First-principles data

According to PET-MAD-S 1.6 (machine-learned potential), CsCu3S2 (cesium copper sulfide) (space group P-3m1) (-4.5% uniaxial strain along [1-100]) has an atomic volume of 26.9 A^3/atom.